Computed values

β-silicon nitride, complex formed by a Mg atom occupying a Si lattice site and a Ti atom occupying a Si lattice site, charge -1, spin 1/2, about C1 symmetry, nucleus: Si with 4 N at 1.72 to 1.74 Å, 1.74 Å from the atom with the most spin, the lower in isotropic coupling's size of 2 such
functional: r2SCAN on HSE06 geometries
local spin population from Voronoi analysis: 0.003 electrons

zinc oxide, Mn atom occupying a Zn lattice site, charge 0, spin 5/2, about C3v symmetry, nucleus: Mn with 4 O at 2.03 to 2.04 Å, part of the defect and with the most spin
functional: PBEsol on HSE06 geometries
local spin population from Voronoi analysis: 4.451 electrons

zinc-blende InP (F-43m), Pt on In's site, charge +1, spin 1, about Cs symmetry, nucleus: In with 4 P at 2.55 to 2.60 Å, 4.15 Å from the atom with the most spin, mean of 2 alike
functional: hybrid DFT (HSE06)
remark: the ground state is unsure
local spin population from Voronoi analysis: 0.020 electrons
atomic s spin population ρ_s (PAW sphere): 0.002 electrons
p-orbital spin population in the atom's PAW sphere: 0.013 electrons
atomic d spin population ρ_d (PAW sphere): 0.007 electrons

monoclinic hafnium oxide, complex formed by an In atom occupying a Hf lattice site and a N atom occupying an O lattice site, charge -1, spin 1/2, on the O site with 3 Hf at a mean 2.08 Å, about C1 symmetry, nucleus: Hf with 6 O at 2.04 to 2.23 Å and 1 N at 2.10 Å, 2.1 Å from the atom with the most spin
functional: PBEsol on HSE06 geometries
remark: this charge is never the stable one
local spin population from Voronoi analysis: 0.002 electrons